Simulation summary

Calculations on Ga2TeSe in P63mc (+3% biaxial strain in the (0001) plane, other dimensions held) with PBE+D3(BJ) yield a lowest optical-branch frequency at the BZ center (negative for an imaginary mode) of 16.64 1/cm.
Calculations on AlCNa₃Se in Ima2, orthorhombic (-1% (001) biaxial strain) with PBEsol yield a largest Se–ligand distance in the first coordination shell of 3.214 angstrom and a (001) out-of-plane strain of 0.891 %.
With PBE, we obtain for ordered Sn₀.₅Ge₀.₁₂₅Si₀.₃₇₅ in Pm, monoclinic a ΔEf of 0.15 eV per atom.
Calculations on ordered Ta₀.₇₅Nb₀.₂₅C in C2/m, monoclinic (C2/m site ordering, fraction of unlike pairs = 46%) with PBE yield an average DOS within approximately ±0.4 eV of the Fermi level of 0.334 states/eV per atom and a total energy with respect to the C2/m configuration with 42% unlike-atom pairs of 0.402 meV atom⁻¹.
With r2SCAN, we obtain for Ge3Si in P3m1 (remark: without LO-TO splitting) a top zone-centre optical mode of 399 1/cm.
With PBEsol, we obtain for Pt8Al2Te in P4/mmm (on the lattice of Pt8In2Te) an average DOS within approximately ±0.4 eV of the Fermi level of 0.488 states/eV per atom.
Calculations on Pb2SbBr in P3m1 with r2SCAN yield an a of 4.539 angstrom, a c lattice constant of 8.684 angstrom, a calculated density of 6.603 g/cm³, an avg. NN distance rNN of 3.097 angstrom, a shortest Br–neighbor distance in the first coordination shell of 3.134 angstrom and a largest Br–ligand distance in the first coordination shell of 3.525 angstrom.
With mBJ, we obtain for ScBiAl2O6 in R3 (+1.6% uniaxial strain along [0001]) a hole effective mass (harmonic mean over directions) of 1.978 m_0.
With GFN1-xTB (tight binding), we obtain for AsGa₃P₂ in P3m1, trigonal (+1.5% uniaxial deformation along [0001]) an atomic volume of 23.2 Å³ per atom.
Calculations on a 2D slab of ordered Sn₀.₅Si₀.₅SSe with LDA (remark: doubtful) yield an ionization potential (IP) of 6.24 eV.
With PET-MAD-S 1.6 (machine-learned potential), we obtain for ordered YSc₂.₅Ga₀.₅N₄ in P4/mmm, tetragonal a G_VRH of 136.3 GPa, an E_VRH of 326.0 GPa, a C11 of 344.3 GPa, a C12 of 76.40 GPa, a C13 of 97.22 GPa and a C33 of 381.3 GPa.
With LDA, we obtain for Mo₂N₃Zr in P-3m1, trigonal an average DOS within approximately ±0.4 eV of the Fermi level of 0.541 states/eV per atom.
Calculations on HfMoO5 in Pm with LDA yield a calculated band gap of 0.53 eV.
With PBE, we obtain for GaLaO₄Sr in I4mm, tetragonal (-1% (100) biaxial strain) a strain energy of 2.318 meV atom⁻¹ and a half-trace of the in-plane stress tensor (compression negative) of -2.754 GPa.
Calculations on CoFeNi₂ in Pmmm, orthorhombic (-3% (001) biaxial strain) with SevenNet-l3i5 (machine-learned potential) yield an atomic volume of 10.6 Å³ per atom.
With LDA, we obtain for MoO2 in P42/mnm (on the lattice of PbO2) an average DOS within approximately ±0.2 eV of the Fermi level of 0.443 states/eV per atom, a spin polarization near the Fermi level of 73.44 % and a largest atomic spin magnetic moment of 1.296 Bohr magnetons.